MoO<sub>2</sub>Cl<sub>2</sub> + Al → MoO<sub>2</sub>Cl + AlCl reaction with all species adsorbed on Mo(321) by rev-vdW-DF2 (remark: the barrier may be too low, as DFT didn't follow the whole path) => TS Mo···Cl distance (bond cleavage) 4.21 Å, transition-state Cl–Al distance for the bond being formed 2.18 Å, absolute value of the transition-state imaginary frequency, frozen slab 38 cm⁻¹, net atomic Bader charges summed over the adsorbate in the transition state -1.63 e, ZPE correction to the forward barrier -0.02 eV
cleavage of chlorine from surface-bound MoCl<sub>5</sub>, with MoCl<sub>4</sub> and Cl both staying adsorbed, on tetragonal MoSi<sub>2</sub>(112) terminated by silicon by rev-vdW-DF2 => TS Mo···Cl distance (bond cleavage) 3.25 Å, absolute value of the transition-state imaginary frequency, frozen slab 49 cm⁻¹, net atomic Bader charges summed over the adsorbate in the transition state -1.87 e, ZPE correction to the forward barrier -0.01 eV
Mo(HCl)(NH)Cl<sub>2</sub>* dissociation to Mo(NH)Cl<sub>2</sub>* + HCl* on β-Mo<sub>2</sub>N(001) (Mo/N termination) by rev-vdW-DF2 => TS Mo···Cl distance (bond cleavage) 3.48 Å, absolute value of the transition-state imaginary frequency, frozen slab 44 cm⁻¹, net atomic Bader charges summed over the adsorbate in the transition state -1.08 e, ZPE correction to the forward barrier -0.05 eV